DFT results

[MS-B86bl] tetragonal SrCuSi (P4/nmm), lattice parameters set to SrIrSi values: average DOS within approximately ±0.2 eV of the Fermi level = 0.432 states/eV per atom